Crystal & Space group & Case & Theory & Remark & Result \\
\hline
L12 Al3Sc(111) / 11 atomic planes of N-terminated rock-salt TiN(111) / L12 Al3Sc(111) junction & - & bottom layer first, surface-cell ratio 1:4:1, strain ≤ 2.3%, close-packed directions parallel, both leads aligned & PBEsol + Landauer transport & the same calculation in r2SCAN missed its lab check on sharp joins of pure metals; an idealized interface & AR 4.41 fΩ m²; 1 − T̄ (T̄ = mean electron transmission probability) 70.6 %; Landauer conductance per unit area 0.1600 ×10¹⁵ S/m² \\
Co substituting for Ir at the Σ3 (112)[1-10] symmetric tilt grain boundary in CsCl-type IrAl & - & one solute atom per 0.88 nm² & RPBE & not checked against measurements & change in Griffith work of interfacial separation per solute atom (Rice-Wang, negative if embrittling), solute at the energetically preferred site on either fracture surface 0.29 eV \\
CuAl2 & I4/mcm & interstitial I atom (I(i)), at 1 bar I2, assuming no compound formation & r²SCAN & not checked against measurements; the small cell strains the interstitial, raising its energy & log10 of the equilibrium concentration of dissolved I in atoms per host atom at 100 °C -67.0; log10 of the equilibrium concentration of dissolved I in atoms per host atom at 400 °C -39.0; log10 of the equilibrium concentration of dissolved I in atoms per host atom at 800 °C -26.0 \\
bare W(110) slab & - & bis(ethylcyclopentadienyl)ruthenium adsorbed on a full inhibitor layer of (dimethylamino)trimethylsilane (bound by SiMe3(NMe2) → SiC5H14N* + ½ H2; 2.0 per nm²), 1.48 nm² supercell, gas pressure 10 Pa & transition-state theory on optB88-vdW//r2SCAN+rVV10 & not checked against measurements; with estimated vibrations & log10 of the equilibrium fractional coverage of the molecular (non-dissociated) precursor state at 250 °C, ignoring its reactions -6.8 \\
(111)-oriented bixbyite In2O3 with a clean surface & - & reaction InCl3* + pyridine(g) → InCl3(py)* (py = pyridine) at a top In atom (originally bonded to 5 O), 1.78 nm² surface cell & RPBE//r2SCAN+rVV10 & not checked against measurements; a state may be metastable; the last uptake includes an O atom's return to its site & reaction energy of the ligand's uptake -0.67 eV \\
adsorbed BF3 on Ru(0001) & - & - & rev-vdW-DF2 & this method missed its lab check on binding energies & harmonic Gibbs free energy of adsorption at 10 Pa and 200 °C 0.83 eV; harmonic Gibbs free energy of adsorption at 10 Pa and 300 °C 1.03 eV; harmonic Gibbs free energy of adsorption at 10 Pa and 400 °C 1.23 eV \\
a-SiO2 with a surface OH coverage of 4.1 per nm² & - & reaction [C2H3O2]* + MoF6 → F* + [C2H3O2]MoF5 at a full inhibitor layer of acetic acid (bound by AcOH + OH* → C2H3O2* + H2O; 3.4 per nm²), 1.45 nm² supercell & r2SCAN+rVV10 & not checked against measurements; one patch of a glass that a learned potential made; the slab has a lower form & energy change of reaction from isolated reactants to adsorbed products -0.72 eV \\
bare W(110) versus amorphous HfO2 with 6.7 OH per nm² & - & initial uptake of tetrakis(dimethylamido)hafnium after the inhibitor trimethylamine (100 Pa; a full layer wherever it stays), precursor at 10 Pa & transition-state theory on r2SCAN+rVV10 (no better than guessing on published processes) & this method missed its lab check on sticking probabilities; first steps on ideal surfaces, not a film's selectivity; one patch of a glass that a learned potential made; this approach missed its lab check on selectivity; uptake on W(110) may be too high & lg of the substrate-to-substrate uptake rate ratio, W(110) divided by HfO2, T = 150 °C -12.3; lg of the substrate-to-substrate uptake rate ratio, W(110) divided by HfO2, T = 250 °C -12.0; lg of the substrate-to-substrate uptake rate ratio, W(110) divided by HfO2, T = 350 °C -11.8 \\